At the SOGGA11-X level, As₂In₅SbSnTe (#1) (remark: doubtful: it includes the strain energy of another functional's geometry) shows a mixing energy relative to In₅SnSb₃Te and In₅SnAs₃Te in the P1 structure of 4.438 meV atom⁻¹.